Computed values

Ag3Zn5Al3 [P3m1]
functional: r²SCAN
lowest plasma frequency of any direction: 6.54 eV
highest plasma frequency of any direction: 6.73 eV
resistivity times mean free path: 12.1 10⁻¹⁶ Ω m²
resistivity times mean free path, along the best axis: 11.8 10⁻¹⁶ Ω m²
resistivity times mean free path, along the worst axis: 13.0 10⁻¹⁶ Ω m²
root-mean-square Fermi velocity: 9.80 10⁵ m/s

PbBi3 [R-3m]
functional: r2SCAN+D4
lowest plasma frequency of any direction: 2.86 eV
highest plasma frequency of any direction: 3.30 eV
plasma frequency along a: 3.30 eV
plasma frequency along b: 3.30 eV
plasma frequency along c: 2.86 eV
root-mean-square Fermi velocity: 5.69 10⁵ m/s

FeCo3Ni4 [I4/mmm]
functional: r²SCAN
lowest plasma frequency of any direction: 6.77 eV
highest plasma frequency of any direction: 6.97 eV
plasma frequency along a: 6.77 eV
plasma frequency along b: 6.77 eV
plasma frequency along c: 6.97 eV
root-mean-square Fermi velocity: 6.49 10⁵ m/s

LiCu12Al16 [I-43m]
functional: PBEsol
lowest plasma frequency of any direction: 5.03 eV
highest plasma frequency of any direction: 5.03 eV
plasma frequency along a: 5.03 eV
plasma frequency along b: 5.03 eV
plasma frequency along c: 5.03 eV
root-mean-square Fermi velocity: 6.72 10⁵ m/s

Nd7ThB48 [Pm-3m]
functional: r²SCAN
lowest plasma frequency of any direction: 5.26 eV
highest plasma frequency of any direction: 5.26 eV
plasma frequency along a: 5.26 eV
plasma frequency along b: 5.26 eV
plasma frequency along c: 5.26 eV
root-mean-square Fermi velocity: 9.60 10⁵ m/s

Sr14Ge11N6 [Pmmn]
functional: r2SCAN+rVV10
lowest plasma frequency of any direction: 0.17 eV
highest plasma frequency: 3.28 eV
root-mean-square Fermi velocity: 5.32 10⁵ m/s
resistivity times mean free path: 72.6 10⁻¹⁶ Ω m²
resistivity times mean free path, along the best axis: 24.4 10⁻¹⁶ Ω m²
spin polarisation of the current, negative for the minority spin: 0.00 %

MgV2N3 [P63/mmc]
functional: r²SCAN
lowest plasma frequency of any direction: 2.63 eV
highest plasma frequency of any direction: 3.03 eV
plasma frequency along a: 3.03 eV
plasma frequency along b: 3.03 eV
plasma frequency along c: 2.63 eV
root-mean-square Fermi velocity: 2.39 10⁵ m/s

NaSr2Ge2 [P4/mbm]
functional: r²SCAN
lowest plasma frequency of any direction: 2.46 eV
highest plasma frequency of any direction: 3.33 eV
plasma frequency along a: 2.46 eV
plasma frequency along b: 2.46 eV
plasma frequency along c: 3.33 eV
root-mean-square Fermi velocity: 5.20 10⁵ m/s

CuNi8F24 [Pmmm]
functional: r²SCAN
lowest plasma frequency of any direction: 1.83 eV
highest plasma frequency of any direction: 2.22 eV
plasma frequency along a: 1.83 eV
plasma frequency along b: 2.22 eV
plasma frequency along c: 2.16 eV
root-mean-square Fermi velocity: 3.05 10⁵ m/s

TaC (tantalum(IV) carbide) [P63/mmc]
functional: PBEsol
lowest plasma frequency of any direction: 3.18 eV
highest plasma frequency of any direction: 3.22 eV
plasma frequency along a: 3.18 eV
plasma frequency along b: 3.18 eV
plasma frequency along c: 3.22 eV
root-mean-square Fermi velocity: 4.81 10⁵ m/s

MnAg2 [Immm]
functional: r²SCAN
lowest plasma frequency of any direction: 7.02 eV
highest plasma frequency of any direction: 7.23 eV
plasma frequency along a: 7.19 eV
plasma frequency along b: 7.23 eV
plasma frequency along c: 7.02 eV
root-mean-square Fermi velocity: 9.58 10⁵ m/s

Li17Mg5Pd7Ge7Te4 [R3m]
functional: r2SCAN+rVV10
lowest plasma frequency of any direction: 0.33 eV
highest plasma frequency of any direction: 4.29 eV
plasma frequency along a: 4.29 eV
plasma frequency along b: 4.29 eV
plasma frequency along c: 0.33 eV
root-mean-square Fermi velocity: 6.24 10⁵ m/s